Compound  Symmetry  Case  Theory  Remark  Result
Al7BN8  No. 8  Er incorporated on the Al sublattice, ordered compound, not a random alloy, Wyckoff site 4b, 4 × N at d_avg = 1.90 Å  DD-RSH-CAM  this charge state isn't settled  distance from the Er atom to its nearest neighbour, N (charge -2) 2.17 Å; displacement of the Er atom from the lattice site (charge -2) 0.17 Å
amorphous In-Ga-Zn oxide (In:Ga:Zn = 1:4:1)  -  Ga atom (bonded to 5 O; 3.28 Å from the defect) at interstitial H (charge -1; as H on metal; nearest metals Ga at 1.5 Å, Ga at 2.6 Å, Ga at 2.6 Å, In at 2.9 Å and Zn at 3.2 Å)  r2SCAN  such values missed their lab check; a learned potential made the glass; usually not the lowest form at this charge; includes a lasting rearrangement of the glass  quadrupole coupling C_Q of ⁷¹Ga -20.1 MHz; field-gradient asymmetry η 0.26
amorphous Ga2O3 (a-Ga2O3)  -  O atom (bonded to 3 Ga; 3.86 Å from the defect) at an O vacancy holding one H (charge +1; as H on metal; the missing O was bonded to 3 Ga; nearest metals Ga at 1.9 Å, Ga at 2.0 Å, Ga at 2.4 Å, Ga at 2.8 Å and Ga at 3.6 Å)  LAK on r2SCAN geometries  such values missed their lab check; a learned potential made the glass  quadrupole coupling C_Q of ¹⁷O 5.66 MHz
cubic Y2O3  Ia-3  Ge on Y's site next to a vacancy of O, charge -3, on the Y site with 6 O at 2.25 to 2.33 Å, atom: O with 1 Ge at 1.94 Å and 3 Y at 2.20 to 2.30 Å, 1.9 Å from the defect  PBEsol ΔSCF on r2SCAN geometries  such values missed their lab check  core-level O 1s binding-energy shift (relative to the perfect crystal) -0.50 eV
dissociative ionization of gaseous AlCl(NiPr2) by electron impact to give AlCl, rearranged NiPr2⁺ and 2 outgoing electrons  -  -  CCSD(T)//ωB97X-D3(BJ)  not checked against measurements  thermochemical threshold energy at 0 K 6.54 eV
a-InGaZnO4 (6.9 OH/nm²)  -  band of the symmetric C-H stretch of CH3 bonded to Al (one mode per cell) at the reacting site before the step O-AlMe(OiPr)* + H2O → O-Al(OH)(OiPr)* + CH4 (earlier: AlMe2(OiPr) monomer binds at O-H and loses Me as CH4), 1.2 nm² surface cell  PBEsol  such values missed their lab check in r2SCAN+rVV10; one small patch, and a learned potential made the glass  harmonic wavenumber 2946 cm-1
N on O's site with added H near the interface of amorphous Al2O3 on amorphous InGaZnO4  -  0.2 Å into the amorphous InGaZnO4 from interface 1  HSE06  one site in one model; includes a wider rearrangement of the stack; not checked against measurements  binding energy (positive if bound) relative to interstitial H 4.7 Å into the amorphous InGaZnO4 (Fermi level at the CBM of amorphous InGaZnO4) 0.86 eV
a-InGaZnO (In:Ga:Zn = 2:3:1)  -  Ga atom (bonded to 4 O; 3.41 Å from the defect) at interstitial H (charge +1; as a hydroxyl; nearest metals Ga at 2.4 Å, Ga at 2.6 Å, In at 2.7 Å, Ga at 2.8 Å and Ga at 3.0 Å)  r2SCAN  such values missed their lab check; a learned potential made the glass  quadrupole coupling C_Q of ⁷¹Ga -19.7 MHz; field-gradient asymmetry η 0.54
Ni(CH2CHCH2)Cp adsorbed on Ni-terminated δ-Ni2Si(100) (axes b < a < c) precovered with 4.8 I per nm²  -  supercell area of 1.05 nm²  rev-vdW-DF2  this method missed its lab check on clean surfaces; it binds differently on the clean surface  change in adsorption energy from the clean surface (positive if weaker) 2.42 eV
a-GaZnO (Ga:Zn = 5:1)  -  O atom (bonded to 3 Ga; 3.30 Å from the defect) at interstitial H (charge +1; as a hydroxyl; nearest metals Ga at 2.5 Å, Ga at 2.6 Å, Ga at 3.1 Å, Ga at 3.4 Å and Ga at 3.5 Å)  HSE06 on r2SCAN geometries  such values missed their lab check; a learned potential made the glass  quadrupole coupling C_Q of ¹⁷O 5.81 MHz
cyclo[C(CH2)CCCHCH]* → cyclo[C(CH)CCCHCH]* + H* on the Al-terminated D0_23-ZrAl3(110) surface  -  -  harmonic transition-state theory on optB88-vdW//rev-vdW-DF2  the same calculation in rev-vdW-DF2 missed its lab check on barriers  log10 of the forward rate constant in s⁻¹ (200 °C) -0.5; log10 of the forward rate constant in s⁻¹ (300 °C) 1.9; log10 of the forward rate constant in s⁻¹ (400 °C) 3.6; log10 of the backward rate constant in s⁻¹ (300 °C, per site at unit coverages) 2.6
Zn0.67Mg0.33O (wurtzite), Ca content 16.7% of cation sites  -  no applied stress, one quasirandom Zn24Mg16Ca8O48 supercell, lowest-energy route found for polarity inversion of 48 f.u., path unconstrained  HSE06 on r2SCAN+rVV10 geometries  not checked against measurements; its saddle is one of uniform reversal  switching barrier 36.0 meV per formula unit
individual N atom on the (100) surface of Al  -  -  transition-state theory on PBEsol with r2SCAN+rVV10's prefactor  the same calculation in r2SCAN+rVV10 missed its lab check on barriers  rate per path of hopping in the easiest direction (25 °C) 160000 s⁻¹; rate per path of hopping in the easiest direction (100 °C) 6.3e+06 s⁻¹; rate per path of hopping in the easiest direction (250 °C) 4.3e+08 s⁻¹; rate per path of hopping in the easiest direction (400 °C) 4.5e+09 s⁻¹
monoclinic hafnium dioxide  No. 14  N incorporated on the O sublattice paired with Y incorporated on the Hf sublattice, ground-state structure at each charge state q  DD-r2SCAN  not checked against measurements  relaxation volume (charge +4, Fermi level at the valence band top) 16.5 Å³; relaxation volume (charge +4, Fermi level at the conduction band bottom) 21.5 Å³; slope of the formation energy with tensile biaxial strain in the (001) plane (charge +4, Fermi level at the valence band top) -199 meV/%; slope of the formation energy with tensile strain under uniaxial stress along [100] (charge +4, Fermi level at the valence band top) -39 meV/%
SiH3Cl(ads) → SiH2Cl(ads) + H(ads) on NbSi2(10-12) (Si termination, Cl precoverage 9.1 nm⁻²)  -  supercell area of 1.53 nm²  rev-vdW-DF2  this method missed its lab check on clean surfaces' barriers; the surface itself rearranges; the layer rearranges into a lower form than its reference; an adsorbed state may be short-lived; the layer has a lower arrangement that the search missed; counts from the reactant's rearranged layer; the top may be too high, as its layer is in a higher form than the reactant's; the search may have missed a lower arrangement of the layer; may include a further rebuilding of the surface; the barrier may be far too high, as the top wasn't joined to the reactant; no saddle, as the path falls straight to the products  energy of the proposed path's top above the adsorbed reactant 0.65 eV
SiH2I2(ads) → SiH2I(ads) + I(ads) on TaSi2(10-12) (Si termination, Cl precoverage 9.2 nm⁻²)  -  supercell area of 1.53 nm²  r2SCAN+rVV10//rev-vdW-DF2  not checked against measurements; the surface itself rearranges; the layer rearranges into a lower form than its reference; it may split as it lands; the layer rearranges into a higher form than its reference, and a lower one may exist; the layer has a lower arrangement that the search missed; may include a further rebuilding of the surface; the layer is metastable  reaction energy (each species adsorbed separately) 1.48 eV